Within r²SCAN + SOC, holes in Sr5Si2N6 in C2/c is found to have a Seebeck coefficient S at T = 600 K and doping concentration 1e+21 cm⁻³ of 107 uV/K. Holes in orthorhombic CuRhSnS4 in Imma, orthorhombic was studied in HSE06 + SOC, where its Seebeck coefficient S at T = 600 K and doping concentration 1e+18 cm⁻³ equals 727 uV/K, its Seebeck coefficient S at T = 600 K and doping concentration 1e+19 cm⁻³ equals 529 uV/K, its Seebeck coefficient S at T = 600 K and doping concentration 1e+20 cm⁻³ equals 334 uV/K and its Seebeck coefficient S at T = 600 K and doping concentration 1e+21 cm⁻³ equals 165 uV/K. CB electrons in monoclinic TiGeTe6 in C2/m, monoclinic was studied in HSE06 + SOC, where its Seebeck coefficient S at T = 600 K and doping concentration 1e+21 cm⁻³ equals -60 uV/K. Within HSE06 + SOC, holes in triclinic CuC2NH2Br in P-1, triclinic is found to have a Seebeck coefficient S at T = 600 K and doping concentration 1e+18 cm⁻³ of 717 uV/K, a Seebeck coefficient S at T = 600 K and doping concentration 1e+19 cm⁻³ of 519 uV/K, a Seebeck coefficient S at T = 600 K and doping concentration 1e+20 cm⁻³ of 319 uV/K and a Seebeck coefficient S at T = 600 K and doping concentration 1e+21 cm⁻³ of 111 uV/K.